Computed values

## niobium monoarsenide (NbAs) [P-6m2, no. 187]
PBEsol results
mass per unit volume: 8.135 g/cm3
average nearest-neighbour interatomic distance: 2.608 Å
unit-cell edge length a: 3.381 Å
c: 3.460 Å
mean distance between the arsenic site and the 6 closest atoms: 2.608 Å
experimental value: NbAs (tetragonal, I41md): density = 7.93 g/cm³

## W3GeSi5 [Cm, no. 8]
PET-OMAD-S (machine-learned potential) results
lowest optical-branch frequency at the BZ center (negative for an imaginary mode): 117.8 cm⁻¹